Q: What does r2SCAN meta-GGA give for Ca$_{3}$Ir$_{3}$Ge$_{8}$ [C2/m, No. 12]?
A: The interband part of Im ε(ω) at a photon energy of 3 eV is 16 and the interband part of Im ε(ω) at a photon energy of 5 eV is 10.

Task: estimate the r2SCAN meta-GGA result for Ca$_{3}$NiC$_{4}$ [C2/m, No. 12].
Answer: interband part of Im ε(ω) at a photon energy of 3 eV 4.7 and interband part of Im ε(ω) at a photon energy of 5 eV 4.4

Task: estimate the r2SCAN meta-GGA result for CrMnP [P-62m, No. 189].
Answer: interband part of Im ε(ω) at a photon energy of 3 eV 13 and interband part of Im ε(ω) at a photon energy of 5 eV 8.4

Task: estimate the r2SCAN meta-GGA result for AgAuSe$_{2}$ [C2/m, No. 12].
Answer: interband part of Im ε(ω) at a photon energy of 3 eV 6.4 and interband part of Im ε(ω) at a photon energy of 5 eV 9.9

Task: estimate the r2SCAN meta-GGA result for MgCuAgZn [F-43m, No. 216].
Answer: interband part of Im ε(ω) at a photon energy of 3 eV 15 and interband part of Im ε(ω) at a photon energy of 5 eV 2.8

Q: What does r2SCAN meta-GGA give for Zr$_{2}$GeAs$_{3}$ [P-4m2, No. 115]?
A: The interband part of Im ε(ω) at a photon energy of 0.5 eV is 37, the interband part of Im ε(ω) at a photon energy of 0.75 eV is 26, the interband part of Im ε(ω) at a photon energy of 1 eV is 29, the interband part of Im ε(ω) at a photon energy of 1.25 eV is 19, the interband part of Im ε(ω) at a photon energy of 1.5 eV is 15 and the interband part of Im ε(ω) at a photon energy of 2 eV is 14.

Task: estimate the r2SCAN meta-GGA result for PdPt$_{2}$B [Imma, No. 74].
Answer: interband part of Im ε(ω) at a photon energy of 0.5 eV 58, interband part of Im ε(ω) at a photon energy of 0.75 eV 39, interband part of Im ε(ω) at a photon energy of 1 eV 35, interband part of Im ε(ω) at a photon energy of 1.25 eV 29, interband part of Im ε(ω) at a photon energy of 1.5 eV 26 and interband part of Im ε(ω) at a photon energy of 2 eV 19

Task: estimate the r2SCAN meta-GGA result for Nb$_{6}$Mo$_{2}$Ga [P-3m1, No. 164].
Answer: interband part of Im ε(ω) at a photon energy of 0.5 eV 122, interband part of Im ε(ω) at a photon energy of 0.75 eV 86, interband part of Im ε(ω) at a photon energy of 1 eV 71, interband part of Im ε(ω) at a photon energy of 1.25 eV 62, interband part of Im ε(ω) at a photon energy of 1.5 eV 46 and interband part of Im ε(ω) at a photon energy of 2 eV 28

Q: What does r2SCAN meta-GGA give for Hf2Al3Ge2 [C2/m]?
A: The interband part of Im ε(ω) at a photon energy of 3 eV is 27 and the interband part of Im ε(ω) at a photon energy of 5 eV is 12.

Task: estimate the r2SCAN meta-GGA result for Sc$_{3}$Ni$_{2}$Si$_{3}$ [Cmcm, No. 63].
Answer: interband part of Im ε(ω) at a photon energy of 3 eV 13 and interband part of Im ε(ω) at a photon energy of 5 eV 8.9

Q: What does r²SCAN+rVV10 give for Sb2AsTe [R-3m]?
A: The interband part of Im ε(ω) at a photon energy of 3 eV is 3.4 and the interband part of Im ε(ω) at a photon energy of 5 eV is 1.4.

Task: estimate the r2SCAN meta-GGA result for IrPd$_{3}$Ga$_{4}$ [R3, No. 146].
Answer: interband part of Im ε(ω) at a photon energy of 3 eV 16 and interband part of Im ε(ω) at a photon energy of 5 eV 7.5